{"formula": "rock-salt SnSb", "xc": "r²SCAN+rVV10", "relative total energy of the zincblende (ZB) structure [meV atom⁻¹]": 277}
{"formula": "Sr2ZrSe4", "sg": "Cm", "xc": "r²SCAN", "cell volume per atom [Å³ per atom]": 30.1}